First-principles data

| Compound | Symmetry | System | Method | Remark | Theoretical band gap [eV] |
|---|---|---|---|---|---|
| intermetallic PdCuSn(001) slab | I4/mmm | 20.3 Å film | r2SCAN+SOC | - | 0.00 |
| Ti5Pd3 | P4/mmm | (110) surface, 4.1 Å film | HSE06 | - | 0.00 |
| strontium beryllium phosphide SrBe2P2 | I4/mmm | (100) slab, 9.1 Å film | HSE06 | - | 0.65 |
| intermetallic SrPd | P21/m | - | MS0 | - | 0.00 |
| intermetallic SrMg4Ag2(001) slab | P42/mnm | 11.4 Å film | r2SCAN | - | 0.00 |
| Ag5Cu3 | Pmm2 | - | HSE06 | - | 0.00 |
| thallium indium fluoride TlInF3 | C2/m | (110) slab, 4.2 Å film | PBEsol | - | 3.22 |
| intermetallic NbCoAl | Pnma | - | HSEsol | - | 0.00 |
| CoSb2O3Br2 | P-1 | - | HSE06 | not the ground state | 3.40 |
| barium titanium oxide Ba3Ti2O6 | I4/mmm | (101) slab, 7.8 Å film | HSE06 | - | 0.00 |
| intermetallic Co2Ga2Sn(0001) slab | P-3m1 | 14.6 Å film | HSE06 | - | 0.00 |
| intermetallic Sr3YZn4(110) slab | P4/mmm | 10.6 Å film | HSE06 | - | 0.00 |